Q: What does DFT-r2SCAN give for Ni2Pd6Cu (Fmmm)?
A: The main component V_zz of the EFG tensor at Ni is 3.16 ×10²¹ V/m², the asymmetry parameter η of the Ni EFG tensor is 0.24, the Ni quadrupolar coupling magnitude is 12.4 MHz, the highest Ni NQR frequency is 6.24 MHz, the main component V_zz of the EFG tensor at Cu is 0.73 ×10²¹ V/m² and the asymmetry parameter η of the Cu EFG tensor is 0.65.

Task: estimate the DFT-r2SCAN result for La4PdSn intermetallic (P21/m, #11).
Answer: main component V_zz of the EFG tensor at Pd -11.8 ×10²¹ V/m², asymmetry parameter η of the Pd EFG tensor 0.92, Pd quadrupolar coupling magnitude 188 MHz, highest Pd NQR frequency 50.3 MHz, main component V_zz of the EFG tensor at Sn 3.74 ×10²¹ V/m² and asymmetry parameter η of the Sn EFG tensor 0.47

Q: What does DFT-r2SCAN give for Y2Ir3PtSi4 (yttrium iridium platinum silicide) (P-4m2, #115)?
A: The main component V_zz of the EFG tensor at Pt is 1.93 ×10²¹ V/m² and the asymmetry parameter η of the Pt EFG tensor is 0.00.

Q: What does DFT-r2SCAN give for Rb3Tl3HgF8 (rubidium thallium mercury fluoride) (R-3m, #166)?
A: The main component V_zz of the EFG tensor at Hg is -1.22 ×10²¹ V/m², the asymmetry parameter η of the Hg EFG tensor is 0.00, the Hg quadrupolar coupling magnitude is 11.4 MHz and the highest Hg NQR frequency is 5.69 MHz.